Simulation summary

formula	method	remark	activation barrier from the separately adsorbed reactants [eV]
the reaction CHCCHCHCCH* + O* → CHCCHCHCC* + OH* on Mo(111)	rev-vdW-DF2	this method missed its lab check	1.26
reaction CCHCHCHO* + O* → CCHCHCO* + OH* on the Ru(10-11) surface	r2SCAN+rVV10//rev-vdW-DF2	the same calculation in rev-vdW-DF2 missed its lab check	1.51